Simulation summary

HSE06 predicts that a RbBeI3(001) slab (space group C2/m, No. 12) (18.0 Å film) has an ionization energy of 6.4 eV.
vdW-DF3-opt2 gives zinc replacing magnesium (ZnMg) in Mg4Rh7As6 (space group Im-3m, No. 229) (1 in 8) a ΔE_sub of 1.2 eV.
r2SCAN predicts that SrVO3 (space group P21/m) has a magnetization M of 0.2 μB/atom.
WC gives an ordered Cd0.5Zn0.5S0.75Te0.25(11-20) slab (space group R3m, No. 160) (6.1 Å film) (remark: doubtful: it includes the strain energy of another functional's geometry) a surface energy per unit area of 0.4 J/m2.